[DFT-PBEsol] amorphous phase of Ir65O35, quenched from the melt (remark: its elements have begun to separate, so it may depend on the cell's size; a learned potential made the glass): DOS(EF) = 0.84 states/(eV atom)
[DFT-r2SCAN] cubic intermetallic Al3Sc in Pm-3m, suspended (111)-oriented film, 1.18 nm in thickness,, slab of 5 atomic layers, ordered O adlayer (3.5 atoms/nm²) on the top surface: density of states at the Fermi energy per conductor atom = 0.335 states/(eV atom)
[r2SCAN on PBEsol geometries] amorphous ZrSi2, melt-quenched (remark: a learned potential made the glass): DOS(EF) = 0.41 states/(eV atom), energy above the Cmcm crystal = 0.310 eV/atom
[DFT-PBEsol] cubic Mo in Im-3m, randomly distributed substitutional Si on Mo sites, defect-to-lattice-site ratio 3.0:100: Fermi-level DOS per atom = 0.56 states/(eV atom)
[DFT-r2SCAN] tetragonal intermetallic CuAl2 in I4/mcm, suspended (101)-oriented film, 0.75 nm in thickness,, 12 atomic planes, both surfaces ending in Al 0.34 Å above the adjacent Cu plane as cut, ordered H overlayer adsorbed on the upper surface at a coverage of 4.3 atoms nm⁻²: density of states at the Fermi energy per conductor atom = 0.361 states/(eV atom)
[RPBE on rescaled r2SCAN geometries] hexagonal Ru in P6_3/mmc, suspended (0001)-oriented film, 1.07 nm in thickness,, slab of 5 atomic layers, ordered O adlayer (7.9 atoms/nm²) on the top surface: density of states at the Fermi energy per conductor atom = 1.01 states/(eV atom)
[DFT-PBEsol] cubic Co in Fm-3m, suspended (111)-oriented film, 1 nm in thickness,, 5-atomic-layer-thick film (remark: a lower magnetic state may have been missed): Fermi-level DOS per atom = 1.73 states/(eV atom)
[PBEsol on rescaled r2SCAN geometries] cubic intermetallic NiAl in Pm-3m, suspended (111)-oriented film, 0.74 nm in thickness,, 9-atomic-layer slab, Al termination on both surfaces, ordered N overlayer adsorbed on the upper one at a coverage of 7.1 atoms/nm²: density of states at the Fermi energy per conductor atom = 0.774 states/(eV atom)
[PBEsol + non-self-consistent spin-orbit coupling on rescaled r2SCAN geometries] cubic Ag in Fm-3m, unsupported Ø 0.87 nm nanowire with [100] axial orientation, made, 14 atoms per period: Fermi-level DOS per atom = 0.454 states/(eV atom)
[RPBE on rescaled r2SCAN geometries] cubic Ir in Fm-3m, suspended (110)-oriented film, 1.09 nm in thickness,, slab of 8 atomic layers, ordered F adlayer (9.5 atoms/nm²) on the top surface (remark: functionals differ widely on its moments): density of states at the Fermi energy per conductor atom = 1.26 states/(eV atom)
[LDA on PBEsol geometries] NbSi2 in P6222, randomly placed interstitial O atoms, 12.2 per 100 lattice sites: Fermi-level DOS per atom = 0.34 states/(eV atom)
[r2SCAN on PBEsol geometries] amorphous phase of Co20Al80, quenched from the melt (remark: a learned potential made the glass): DOS(EF) = 0.35 states/(eV atom)
[DFT-r2SCAN] TiSi2 in Fddd, free-standing 0.64 nm thick (001) film, with a the shortest axis and c the longest, 3 atomic layers, with 5.1 N atoms/nm² adsorbed in an ordered layer on the top face: density of states at the Fermi energy per conductor atom = 0.387 states/(eV atom)
[PBEsol on rescaled r2SCAN geometries] cubic Nb in Im-3m, unsupported Ø 0.75 nm nanowire with [111] axial orientation, made, 7 atoms per period: Fermi-level DOS per atom = 1.33 states/(eV atom)
[r2SCAN on PBEsol geometries] RhAl in Pm-3m, randomly placed Al vacancies, 2.8 per 100 lattice sites, or 6% of the Al sites: Fermi-level DOS per atom = 0.15 states/(eV atom)
[r2SCAN on PBEsol geometries] hexagonal tungsten carbide WC in P-6m2, randomly distributed substitutional B on C sites, C-site fraction 24%, overall site fraction 11.8/100: Fermi-level DOS per atom = 0.27 states/(eV atom)
[r2SCAN on PBEsol geometries] trigonal intermetallic Ni2Al3 in P-3m1, randomly distributed substitutional Al on Ni sites, Ni-site fraction 15%, overall site fraction 6.0/100: Fermi-level DOS per atom = 0.22 states/(eV atom)
[LDA on PBEsol geometries] cubic intermetallic Al2Y in Fd-3m, randomly distributed substitutional Y on Al sites, Al-site fraction 9%, overall site fraction 5.9/100: Fermi-level DOS per atom = 0.61 states/(eV atom)
[DFT-r2SCAN] TaP in I41md, free-standing 0.66 nm thick (100) film, 4 atomic layers: Fermi-level DOS per atom = 0.429 states/(eV atom)
[DFT-r2SCAN] cubic cobalt silicide CoSi2 in Fm-3m, suspended (110)-oriented film, 0.75 nm in thickness,, 4-atomic-layer-thick film: Fermi-level DOS per atom = 0.539 states/(eV atom)
[PBEsol on rescaled r2SCAN geometries] cubic Ta in Im-3m, suspended (110)-oriented film, 1.17 nm in thickness,, slab of 5 atomic layers, ordered N adlayer (6.5 atoms/nm²) on the top surface: density of states at the Fermi energy per conductor atom = 1.23 states/(eV atom)
[r2SCAN on PBEsol geometries] cubic intermetallic RuAl in Pm-3m, randomly distributed substitutional Cu on Ru sites, Ru-site fraction 12%, overall site fraction 6.1/100: Fermi-level DOS per atom = 0.60 states/(eV atom)
[r2SCAN on PBEsol geometries] Al3Nb in I4/mmm, antisite disorder, D022 structure, long-range order parameter 0.00, where 1 is ordered and 0 random (remark: a cell changed shape, which a film might not allow): Fermi-level DOS per atom = 0.47 states/(eV atom), excess energy per atom over the defect-free crystal = 0.314 eV atom⁻¹
[r2SCAN on PBEsol geometries] cubic intermetallic Al3Zr in Pm-3m, antisite mixing between the sublattices, long-range order parameter S = 0.74, with 1 fully ordered and 0 fully disordered: Fermi-level DOS per atom = 0.41 states/(eV atom), excess energy per atom over the defect-free crystal = 0.132 eV atom⁻¹